Simulation summary

| compound | symmetry | case | functional | remark | isotropic ¹⁴N hyperfine coupling a [MHz] | axial ¹⁴N hyperfine coupling b (A∥ = a + 2b) [MHz] | quadrupole coupling eQVzz/h of ¹⁴N [MHz] | field-gradient asymmetry η | net spin on the atom (in its Voronoi cell) [electrons] | net s spin on the atom (in its PAW sphere) [electrons] |
|---|---|---|---|---|---|---|---|---|---|---|
| disilicon dinitride oxide | No. 36 | O monovacancy (V_O), charge +1, spin 1/2, about Cs symmetry, nucleus: N with 3 Si at 1.69 to 1.75 Å, 1.69 Å from the atom with the most spin, mean of 2 alike, the lower in isotropic coupling's size of 2 such | HSE06 hybrid DFT | this charge is never the stable one | 12.9 | 2.83 | -2.01 | 0.27 | 0.054 | 0.005 |